crystal, space group, case, method, remark, result
Ba3SiO5, "I4/mcm, tetragonal", "substitutional copper impurity at the silicon site, 1 in every 4 substituted", PBE0, -, theoretical widest gap in the density of states around EF 3.594 eV; theoretical electronic gap between occupied and empty levels 1.691 eV; net magnetic moment of the simulation cell (spin only) 3 Bohr magnetons; largest on-site spin moment 1.051 Bohr magnetons
CuZnAs, "P-3m1, trigonal", -, MVS, -, DOS near EF (about ±0.2 eV) 0.216 states/eV per atom
Fe3Pt2Ni3, "P4mm, tetragonal", "substitutional ruthenium impurity at the iron site (next to 6 Fe, 2 Ni and 4 Pt), 1 in every 12 substituted", r2SCAN, -, DOS near EF (about ±0.4 eV) 0.721 states/eV per atom; near-EF spin polarization -53.87 %; net magnetic moment of the simulation cell (spin only) 47.21 Bohr magnetons; largest on-site spin moment 3.270 Bohr magnetons
monoclinic GeO2(001), "P2_1/c, monoclinic", t_film = 9.6 Å, LDA, -, VBM depth below vacuum 7.93 eV
Nb8Au, "I4/mmm, tetragonal", -, HSE06, doubtful: it includes the strain energy of another functional's geometry, formation energy from the elements -0.07 eV per atom
TaSn3S8, "C2/m, monoclinic", "atomically thin sheet, layer count 1", rVV10, -, cleavage energy Ecl 0.36 J m⁻²
YSc5InN7, "R3m, rhombohedral", "substitutional lead impurity at the scandium site (site 2 of 5), 1 in every 15 substituted", BEEF-vdW, doubtful: it includes the strain energy of another functional's geometry, ΔE_sub 7.00 eV
Ba2SrFeO6, I4/m, "N substituting for O (site 1 of 2), 1 in 24", PBEsol+DMFT, -, largest screened d-shell local moment in the paramagnetic phase 2.753 Bohr magnetons; largest instantaneous d-shell magnetic moment 3.036 Bohr magnetons
SrCu7O12, Im-3, "neutral Cu vacancy (4-fold site), 40-atom cell, from the pure elements", PBEsol, -, defect formation enthalpy ΔHf 5.13 eV
CoCu2, P-6m2, "(11-20) surface, 4.9 Å film", PBEsol, -, DOS near EF (about ±0.2 eV) 0.835 states/eV per atom; largest on-site spin moment 1.838 Bohr magnetons
CdHg3S4, Pmn21, "Zn substituting for Cd, 1 in 4", HSE06, doubtful: it includes the strain energy of another functional's geometry, ΔE_sub -0.28 eV
AlBiO4, "Cmmm, orthorhombic", "neutral vacant aluminum site, 24-site supercell, all Δμ = 0 relative to the elemental phases", PBEsol, -, defect formation enthalpy ΔHf 12.79 eV